{"compound": "MgMnZrS4", "space_group": "Imma", "method": "r²SCAN", "shortest Mg–S distance [Å]": 2.42, "shortest Mn–S distance [Å]": 2.55, "shortest Zr–S distance [Å]": 2.56}
{"compound": "GaSb4F13", "space_group": "I-4", "method": "r²SCAN", "shortest Sb–F distance [Å]": 1.95, "shortest Ga–F distance [Å]": 2.63}
{"compound": "HgSbI3", "space_group": "R-3, rhombohedral", "method": "r²SCAN+rVV10", "shortest Sb–I distance [Å]": 3.00, "shortest Hg–I distance [Å]": 3.72}
{"compound": "Sm2Cu(SO4)2(TeO3)2", "space_group": "P-1", "method": "r²SCAN+U", "shortest S–O distance [Å]": 1.46, "shortest Te–O distance [Å]": 1.89, "shortest Cu–O distance [Å]": 1.95, "shortest Sm–O distance [Å]": 2.34}
{"compound": "Zr2CoNi", "space_group": "Amm2", "method": "r²SCAN", "shortest Co–Ni distance [Å]": 2.65, "shortest Zr–Co distance [Å]": 2.67, "shortest Zr–Ni distance [Å]": 2.67}
{"compound": "Y5Zn2Te", "space_group": "I4/mcm", "method": "r²SCAN", "shortest Y–Zn distance [Å]": 2.97, "shortest Y–Te distance [Å]": 3.16}
{"compound": "BiNpTe", "space_group": "P4/nmm, tetragonal", "method": "r²SCAN+rVV10", "NN Bi–Bi separation [Å]": 3.13, "shortest Np–Te distance [Å]": 3.23}
{"compound": "YbRu2Al10", "space_group": "Cmcm, orthorhombic", "method": "r²SCAN", "shortest Ru–Al distance [Å]": 2.55, "NN Al–Al separation [Å]": 2.61, "shortest Yb–Al distance [Å]": 3.15}
{"compound": "Ti2Mn2RhIrGa2", "space_group": "P-4m2, tetragonal", "method": "r²SCAN", "shortest Mn–Ga distance [Å]": 2.65, "shortest Rh–Ga distance [Å]": 2.65, "shortest Ti–Ir distance [Å]": 2.65, "shortest Ti–Mn distance [Å]": 2.65}
{"compound": "Sc5NiPd4", "space_group": "P4/mmm, tetragonal", "method": "r²SCAN", "shortest Sc–Ni distance [Å]": 2.76, "shortest Sc–Pd distance [Å]": 2.84}
{"compound": "C16H14", "space_group": "C2/c", "method": "r²SCAN+rVV10", "shortest C–H distance [Å]": 1.09, "NN C–C separation [Å]": 1.46}
{"compound": "Na4WO5", "space_group": "P-1, triclinic", "method": "r²SCAN", "shortest W–O distance [Å]": 1.85, "shortest Na–O distance [Å]": 2.27}
{"compound": "KNb4O6", "space_group": "P4/mmm, tetragonal", "method": "r²SCAN", "shortest Nb–O distance [Å]": 1.99, "shortest K–O distance [Å]": 2.90}
{"compound": "Rb3PO4", "space_group": "Pnma, orthorhombic", "method": "r²SCAN", "shortest P–O distance [Å]": 1.55, "shortest Rb–O distance [Å]": 2.72}
{"compound": "AgCrNpO6", "space_group": "P-31c, trigonal", "method": "r²SCAN", "shortest Cr–O distance [Å]": 1.89, "shortest Np–O distance [Å]": 2.05, "shortest Ag–O distance [Å]": 2.33}
{"compound": "Ba2AuScO4", "space_group": "P4/mmm, tetragonal", "method": "r²SCAN", "shortest Au–O distance [Å]": 1.99, "shortest Sc–O distance [Å]": 2.06, "shortest Ba–O distance [Å]": 2.78}
{"compound": "CaLa2N2", "space_group": "Immm", "method": "r²SCAN", "shortest La–N distance [Å]": 2.42, "shortest Ca–N distance [Å]": 2.66}
{"compound": "YNi6Ga6", "space_group": "Immm", "method": "r²SCAN", "shortest Ni–Ga distance [Å]": 2.45, "NN Ni–Ni separation [Å]": 2.48, "NN Ga–Ga separation [Å]": 2.56, "shortest Y–Ga distance [Å]": 2.81}
{"compound": "LaCu3Se3", "space_group": "P-31m", "method": "r²SCAN", "shortest Cu–Se distance [Å]": 2.43, "shortest La–Se distance [Å]": 3.00}
{"compound": "Ta4CoP", "space_group": "P4/mcc, tetragonal", "method": "r²SCAN", "NN Co–Co separation [Å]": 2.48, "NN P–P separation [Å]": 2.48, "shortest Ta–Co distance [Å]": 2.56}
{"compound": "Cs2MgTe2", "space_group": "Ibam, orthorhombic", "method": "r²SCAN+rVV10", "shortest Mg–Te distance [Å]": 2.82, "shortest Cs–Te distance [Å]": 3.85}
{"compound": "LaMo2Ge2C", "space_group": "P4/mmm, tetragonal", "method": "r²SCAN", "shortest Mo–C distance [Å]": 2.13, "NN Ge–Ge separation [Å]": 2.51, "shortest La–C distance [Å]": 2.81}
{"compound": "NaNiUS3", "space_group": "Cmcm, orthorhombic", "method": "r²SCAN", "shortest Ni–S distance [Å]": 2.25, "shortest U–S distance [Å]": 2.68, "shortest Na–S distance [Å]": 2.98}
{"compound": "PdPt5", "space_group": "Cmmm, orthorhombic", "method": "r²SCAN", "NN Pt–Pt separation [Å]": 2.71, "NN Pd–Pd separation [Å]": 2.72}
{"compound": "Cs2Zn3O4", "space_group": "Ibam, orthorhombic", "method": "r²SCAN", "shortest Zn–O distance [Å]": 1.94, "shortest Cs–O distance [Å]": 3.10}
{"compound": "V2O3F3", "space_group": "P1", "method": "r²SCAN+U", "shortest V–O distance [Å]": 1.61, "shortest V–F distance [Å]": 1.85}
{"compound": "La3GaI3", "space_group": "I4132, cubic", "method": "r²SCAN+rVV10", "shortest La–Ga distance [Å]": 3.02, "shortest La–I distance [Å]": 3.32}
{"compound": "MgSnP2O7", "space_group": "P-1, triclinic", "method": "r²SCAN", "shortest P–O distance [Å]": 1.51, "shortest Mg–O distance [Å]": 1.97, "shortest Sn–O distance [Å]": 2.19}
{"compound": "Hf4MnIr3", "space_group": "I4/mmm, tetragonal", "method": "r²SCAN", "shortest Hf–Ir distance [Å]": 2.74, "shortest Hf–Mn distance [Å]": 2.79}
{"compound": "SrPd4Sn12", "space_group": "Im-3", "method": "r²SCAN", "shortest Pd–Sn distance [Å]": 2.68, "shortest Sr–Sn distance [Å]": 3.61}
{"compound": "Hf4V2C3S3", "space_group": "C2/c, monoclinic", "method": "r²SCAN", "shortest V–C distance [Å]": 2.16, "shortest Hf–C distance [Å]": 2.24, "shortest V–S distance [Å]": 2.57}
{"compound": "Ca2NiRhSb2", "space_group": "Ibam", "method": "r²SCAN", "shortest Ni–Sb distance [Å]": 2.60, "shortest Rh–Sb distance [Å]": 2.70, "shortest Ca–Rh distance [Å]": 3.04}